formula & symmetry & method & work function [eV] \\
\hline
Ni1 O6 V3(01$\bar{1}$8) surface & #148 & DFT (r2SCAN) & 4.59 \\